{"formula": "anatase TiO2 with 1 Sb for Ti and 1 N for O in 16 formula units", "case": "lowest arrangement found, stress-free, space group Pm", "xc": "GGA-PBEsol", "remark": "not checked against measurements", "lowest Γ-point optical phonon frequency (48-atom cell, no LO-TO splitting) [cm-1]": 67, "highest optic-mode wavenumber at the Brillouin-zone centre (cell of 48 atoms, LO–TO splitting omitted) [cm-1]": 903}